First-principles data

crystal & case & method & remark & result \\
\hline
amorphous ternary oxide containing indium and zinc in a mole ratio of 2 to 1 & In atom (bonded to 5 O; 3.25 Å from the defect) at an O vacancy (charge +2; the missing O was bonded to 3 In and 1 Zn; nearest metals In at 2.3 Å, In at 2.3 Å, In at 2.6 Å, Zn at 2.7 Å and In at 3.3 Å) & r2SCAN meta-GGA & such values missed their lab check, which had only other elements; a learned potential made the glass; includes a lasting rearrangement of the glass & quadrupole coupling C_Q of ¹¹⁵In 176 MHz; field-gradient asymmetry η 0.37 \\
In$_{2}$O$_{3}$ with an amorphous structure & In atom (bonded to 6 O at 2.06 to 2.34 Å) (the lower in coupling of 2 such), no defects, quench #6 & HSE06 on r²SCAN geometries & such values missed their lab check, which had only other elements; a learned potential made the glass; the sign means little, as η is near 1 & quadrupole coupling C_Q of ¹¹⁵In -134 MHz \\